DFT results

Formula; Space group; Functional; Formation enthalpy [eV per atom]
ScIrAl; Pnma; DFT-r2SCAN; -1.0